First-principles data

Calculations on C_Si at the coincidence interface of tetragonal MoSi2(110) with elemental Ru(0001) (most stable site, solute coverage 1 per 1.24 nm², surface-cell ratio 7:19, rotation angle 4.2°, Ru strain 1.6% and 1.3%) with r2SCAN (remark: an idealized interface, with no sites tried inside the Ru) yield a distance between the carbon solute and its closest silicon neighbor of 1.91 Å, a distance between the carbon solute and its closest ruthenium neighbor of 2.04 Å, a distance between the carbon solute and its closest molybdenum neighbor of 2.31 Å, a Bader charge on the C solute atom of -1.34 e and a Voronoi cell volume of the C solute of 11.5 Å3.